Calculated properties

NiSi2 (space group #225), shear strain of +0.75% between the [001] and [110] directions
functional: PBE
wavenumber of the lowest-lying optical phonon at the Brillouin zone centre (negative if imaginary): 294.2 1/cm

BN (space group P-6m2), +3% uniaxial strain along [11-20]
functional: rev-vdW-DF2
wavenumber of the lowest-lying optical phonon at the Brillouin zone centre (negative if imaginary): 48.91 1/cm

Hg8SSe3Te4 (space group #12)
functional: PET-MAD-S 1.6 (machine-learned potential)
wavenumber of the lowest-lying optical phonon at the Brillouin zone centre (negative if imaginary): -71.90 1/cm

Fe6PtNi (space group #123)
functional: PBEsol
wavenumber of the lowest-lying optical phonon at the Brillouin zone centre (negative if imaginary): 127.7 1/cm

Sn2SeS3, two-dimensional (2D) nanosheet, +3% in-plane biaxial strain
functional: PET-OMat-S (machine-learned potential)
wavenumber of the lowest-lying optical phonon at the Brillouin zone centre (negative if imaginary): 63.87 1/cm

K2Sn2PSb (space group #156)
functional: PBE
wavenumber of the lowest-lying optical phonon at the Brillouin zone centre (negative if imaginary): 35.57 1/cm

trigonal Te (space group #152), biaxial ε∥ = -2%, (0001) plane
functional: r2SCAN
wavenumber of the lowest-lying optical phonon at the Brillouin zone centre (negative if imaginary): 83.95 1/cm

Mg2PbBiBr3 (space group #123)
functional: PBE
wavenumber of the lowest-lying optical phonon at the Brillouin zone centre (negative if imaginary): -103.2 1/cm

K3Mo2O7I (space group #194)
functional: PET-OMat-S (machine-learned potential)
wavenumber of the lowest-lying optical phonon at the Brillouin zone centre (negative if imaginary): 17.11 1/cm

Hf3S4Se2 (space group #164)
functional: SevenNet-0+D3(BJ) (machine-learned potential)
wavenumber of the lowest-lying optical phonon at the Brillouin zone centre (negative if imaginary): 21.60 1/cm

Ga2SeS (space group #11)
functional: PBE+D3(BJ)
wavenumber of the lowest-lying optical phonon at the Brillouin zone centre (negative if imaginary): 55.99 1/cm

CdZn2Te3 (space group #119), shear strain of +1.5% between the [001] and [110] directions
functional: PBEsol
wavenumber of the lowest-lying optical phonon at the Brillouin zone centre (negative if imaginary): 39.32 1/cm